Computed values

Formula; Symmetry; Case; Method; Remark; Result
Hf5ZrP2As2; Amm2; -; DFT (PBEsol); -; V/N 19.1 A^3/atom
(10-10) hexagonal BaMgAu surface; P-62m, hexagonal; film 21.0 angstroms in thickness; rMS-RPBEl; doubtful: it includes the strain energy of another functional's geometry; surface energy per unit area 0.51 J m-2
(110) tetragonal V3PdCu surface; I4mm, tetragonal; film 6.4 angstroms in thickness; hybrid DFT (HSE06); doubtful: it includes the strain energy of another functional's geometry; surface energy per unit area 2.26 J m-2
monoclinic MgCd4Zn3S8; Pm, monoclinic; substitutional indium on the cadmium site (site 3 of 4), sublattice concentration 1/8; r²SCAN+D3(BJ)+SOC; doubtful: it includes the strain energy of another functional's geometry; ΔE_sub 1.11 eV